With vdW-DF2, we obtain for MoReO₆ [P4mm] a lowest q = 0 optical phonon frequency ν_opt (minus sign if imaginary) of -40.34 cm-1.